Computed values

crystal & space group & system & functional & remark & result \\
\hline
monoclinic ZrO2 & P2_1/c & oxygen divacancy, charge +1, spin 1/2, on the O site with 4 Zr at a mean 2.21 Å and the O site with 3 Zr at a mean 2.09 Å, about C1 symmetry, nucleus: Zr with 7 O at 2.06 to 2.27 Å, 3.41 Å from the atom with the most spin & HSE06 & hardly checked against measurements for such a metal; much of the isotropic part may be the PAW potential's error; the isotropic part is numerically unsure by about 3 MHz; the orbital term is left out, and may be large; the isotropic part lacks core polarization & principal ⁹¹Zr hyperfine value (smallest in size) -6.33 MHz; principal ⁹¹Zr hyperfine value (middle in size) -6.88 MHz; principal ⁹¹Zr hyperfine value (largest in size) -7.73 MHz \\
electrode reaction [Pd(OH)5(H2O)]⁻ + 2 H⁺ + 2 e⁻ = [Pd(OH)3(H2O)]⁻ + 2 H2O in water & - & - & DLPNO-CCSD(T)/CBS//B3LYP-D4 plus ωB97M-V/SMD solvation with no outer waters & the same calculation in ωB97M-V/SMD missed its lab check; the method's mean absolute error on like measurements is 0.29 V & standard reduction potential vs SHE 1.46 V \\
amorphous indium gallium zinc oxide with an atomic ratio of In:Ga:Zn = 1:1:2 & - & Zn atom (bonded to 3 O; 3.35 Å from the defect) at an O vacancy (charge +2; the missing O was bonded to 1 In, 1 Ga and 2 Zn; nearest metals Zn at 2.4 Å, Zn at 2.4 Å, Ga at 2.6 Å, Zn at 3.3 Å and Ga at 3.4 Å) & LAK on r²SCAN geometries & such values missed their lab check; a learned potential made the glass; includes a lasting rearrangement of the glass & quadrupole coupling C_Q of ⁶⁷Zn 48.5 MHz \\
hydrogenated amorphous carbon (a-C:H) with 36% H (modelled as C96H54) & - & one Cl2 molecule, at one cell's lowest site, centred 1.62 Å from the nearest atom of the undisturbed glass, closest contact Cl to H 2.01 Å & rev-vdW-DF2 on r²SCAN+rVV10 geometries & not checked against measurements; the glass is a bond-switching model; for the intact gas, which may also react with the glass & solution energy (from the free gas, negative if bound) 1.63 eV \\
Al-doped antipolar orthorhombic Pbca ZrO2 with 6.25% Al on the cation sites and 1.56% charge-compensating O vacancies on the O sites & - & film constrained in plane to the (111) net of the polar phase, biaxially strained by 0%, own lowest-energy orientation, alloy modeled by one Zr30Al2O63 SQS & r²SCAN+rVV10 & - & mean Bader charge of Al 2.59 e; mean Bader charge of Zr 2.69 e; mean Bader charge of O -1.36 e \\
molecular N2 trapped interstitially in an amorphous In/Ga/Zn oxide, In:Ga:Zn = 4:2:3 & - & void-adjacent sites (mean), Fermi energy at the CB minimum, w.r.t. N2 gas & HSE06 (relaxed in HSE06) & a learned potential made the glass; not checked against measurements; without dispersion & formation energy (charge 0) 1.71 eV \\
TaC & Fm-3m & W migration by the vacancy mechanism, on Ta's site, paired with a vacancy of Ta & RPBE on r²SCAN geometries & not checked against measurements & solute-vacancy binding energy (positive if they attract) 0.14 eV \\
non-crystalline InGaZnO4 formed by cooling at 3 kelvin per picosecond & - & Ga atom (bonded to 5 O; 2.94 Å from the defect) at an O vacancy holding one H (charge +1; as H on metal; the missing O was bonded to 3 In; nearest metals In at 1.9 Å, In at 2.2 Å, In at 2.3 Å, Ga at 2.9 Å and Ga at 3.5 Å) & HSE06 on r²SCAN geometries & such values missed their lab check; a learned potential made the glass & quadrupole coupling C_Q of ⁷¹Ga -9.5 MHz \\
Hf1 N1 & Fm-3m & vacancy-assisted platinum migration, substitutional on the Hf site, paired with V_Hf & r2SCAN & this method missed its lab check & activation energy of diffusion at a fixed vacancy concentration 2.95 eV \\
amorphous In-Ga-Zn oxide (In:Ga:Zn = 2:1:2) & - & O atom (bonded to 3 In; 3.40 Å from the defect) at an O vacancy (charge +2; the missing O was bonded to 2 In, 1 Ga and 1 Zn; nearest metals Zn at 2.0 Å, Ga at 2.4 Å, In at 2.4 Å, In at 2.4 Å and Zn at 3.2 Å) & r2SCAN & not checked against measurements; a learned potential made the glass; includes a lasting rearrangement of the glass; without the cell's charged background, about 0.2 eV higher per unit of positive charge; with the core hole its sign may differ & initial-state O 1s binding-energy shift (relative to its element's mean in the defect-free film) -0.16 eV; initial-state O 1s binding-energy shift (relative to the same atom without the defect) 0.22 eV \\
the gas-phase ion-pair formation e⁻ + TiCl2(OH)2 → TiCl(OH)2⁺ + Cl⁻ + e⁻ & - & - & PBE0-D3(BJ)//ωB97X-D3(BJ) & not checked against measurements & thermochemical threshold energy at 0 K 8.44 eV \\
aqueous cleavage of the Si-C bond of Si(OH)3-CH2OH (a cluster model of a low-k film, as made or after a plasma) by OH⁻ & - & plus 3 explicit H2O, etchant conc. 1 M, proceeding associatively & PBE0-D3(BJ)/SMD//B3LYP-D4 & this method missed its lab check; the change with temperature is unreliable & log10 of the Eyring rate per bond in s⁻¹ (80 °C, 1 mol/L of etchant) -5.0 \\